Crystal  Symmetry  System  Functional  Remark  Result  expt.
rocksalt CdS  Fm-3m, No. 225  Ag-for-Cd substitution, 1 of 16 replaced  r2SCAN+rVV10  doubtful  net spin moment of the cell 0.407 μB; largest spin moment on one atom 0.073 μB  -
YScAl2O6  R3  -  DFT-PBEsol  doubtful  hole mass (harmonic mean over directions) 1.254 m_e  -
zincblende ZnTe  -  neutral F in an interstitial position, 32-atom supercell  DFT-PBE  -  largest shift of a host atom 0.306 Å  -
Au  I4/mmm  (100) surface, 8.5 Å film  MACE-MPA-0 (machine-learned potential)  -  surface energy 0.98 J/m²  Au (Fm-3m): mean surface energy 1.4 J/m² (solid-vapor)
SiSSe  P3m1, No. 156  two-dimensional structure, 1 layer thick  r2SCAN+D3(BJ)  -  calculated smallest direct gap 1.772 eV  -
SnO2  P3221, No. 154  (0001) facet, 10.4 Å thick film  SCAN  -  calculated band gap 2.14 eV  bulk SnO2 (P42/mnm): band gap 3.5 eV (approximate)
Pt5TlSi  P4/mmm, No. 123  Pb-for-Tl substitution, at a (001) biaxial strain of +2.25% (ordered structure's axes), site fraction 1/4  DFT-PBEsol  doubtful  density of states within about 0.4 eV of the Fermi level 0.403 states/eV per atom  -
ordered Ge0.5Si0.5O2  P21, No. 4  neutral O vacancy (site 1 of 4), vs. pure elements, 24 atoms/cell  PBE+D3(BJ)  doubtful: it includes the strain energy of another functional's geometry  defect formation energy 5.05 eV  -
Si6CN7  Pm  close pair  PBEsol+D3  doubtful  net spin moment of the cell 2 μB  -
ordered Ge1.5Si1.5N4  R3, No. 146  O-for-N substitution (next to 3 Ge), 1 of 16 replaced  PBEsol+D3(BJ)  -  calculated widest gap near the Fermi level 2.319 eV; calculated gap between filled and empty levels 0.000 eV  -
YLuSe2F2  R-3m, No. 166  (11-20) facet, 8.1 Å thick film  DFT-PBE  -  ionization potential 5.26 eV  -
In2GaP2Bi  P3m1, No. 156  -  LAK  -  density of states within about 0.4 eV of the Fermi level 0.032 states/eV per atom  -
HfSnSSe3  P3m1, No. 156  neutral Sn-on-Se antisite defect (site 2 of 3), vs. pure elements, 24 atoms/cell  PBE+D3(BJ)  -  defect formation energy 2.57 eV  -
Ca  -  (110) film, about 10 Å thick, with Sr for the outermost Ca  DFT-PBEsol  -  work function 2.65 eV  -
ZrNb2CN2  Immm, No. 71  (010) facet, 6.7 Å thick film  DFT-PBEsol  doubtful: the k-mesh, or the interpolation on it, may be too coarse  density of states within about 0.2 eV of the Fermi level 0.373 states/eV per atom  -
MnBiSbTe4  R3m, No. 160  two-dimensional structure, 1 layer thick  DFT (LDA)  -  energy of formation -0.06 eV per atom  -